First-principles data

compound, case, method, remark, result
gas-phase reaction Al(CH3O)I2 → AlI2 + CH3O, -, rev-vdW-DF2//PBE0-D3(BJ), not checked against measurements, ΔrH(298 K) 422.7 kJ mol⁻¹
EtSH adsorbed on bare GaN(10-10), "coverage 1.01 per nm², reacted: split into C2H5S (on Ga) and H (on N), 1 S-H bond opened", HSE06-D3//r²SCAN+rVV10, not checked against measurements; other products may be lower, energy change on reactive adsorption of the gas-phase molecule (negative if exothermic) -2.99 eV
the aqueous cleavage of the Si-N bond of Si(NH2)3-N(SiH3)2 (a cluster model of silicon nitride) by H2PO4⁻, "3 further explicit waters, etchant at 1 mol/L, associative path", LC-ωPBE-D3(BJ)/SMD//B3LYP-D4, "this method missed its lab check; probably overstates the barrier, as another protonated group would leave first; ωB97M-V's Si-N barriers are far below those from measured etch rates", "Gibbs free energy barrier at 25 °C (largest rise from the reactants or any preceding minimum, including off-path minima) 53.2 kJ mol⁻¹; log10 k (Eyring, per bond, k in s⁻¹, 25 °C, 1 M etchant) 3.5"
LaF3(0001) surface, "reaction La* + 3 F* + 3 SiCl4(g) → La vacancy + LaCl3(g) + 3 SiFCl3(g) at a top La atom (originally bonded to 9 F), surface unit cell of 1.33 nm²", RPBE//r²SCAN+rVV10, r2SCAN+rVV10 missed its lab check on which materials etch, "overall reaction energy, normalized per atom removed 1.98 eV"
"initially bare Cu(110), after adsorbing 2.8 H per nm²", 0.72 nm² cell, r²SCAN+rVV10, from a provisional projection, "back-bond strength as mean ICOHP before modification, Cu–Cu bonds that stay intact at surface Cu bonding to 1 added H -0.88 eV; ⟨ICOHP⟩ of intact Cu–Cu backbonds, after modification, surface Cu with 1 added H -0.81 eV"
bare W(110) surface, "reaction HfCp(NMe2)3 → Hf(C5H5)(NMe2)2* + NMe2* (HfCp(NMe2)3 = (cyclopentadienyl)tris(dimethylamido)hafnium) at a full inhibitor layer of acetic acid (bound by AcOH → C2H3O2* + ½ H2; 7.4 per nm²), less one molecule per cell,, 1.48 nm² supercell, gas pressure 10 Pa", transition-state theory on optB88-vdW//r²SCAN+rVV10, "not checked against measurements; from a constrained structure, not a true saddle; the inhibitors move aside, over an unknown barrier; with estimated vibrations", log10[k(250 °C)/s⁻¹] for the adsorbed precursor state reacting -41.8
gaseous Si(OMe)4, name: tetramethoxysilane, ωB97X-D3(BJ), -, Si Hirshfeld charge 0.55 e; Hirshfeld partial charge of each methoxide ligand -0.14 e
Ir(111) bearing 1.0 terrace Br per nm², "etch step *IrBr + *Br → IrBr2(g) (the Ir is an adatom, and takes Br from the terrace), surface unit cell of 1.02 nm²", rev-vdW-DF2//r²SCAN+rVV10, not checked against measurements, reaction energy with the adsorbed products as the final state 0.17 eV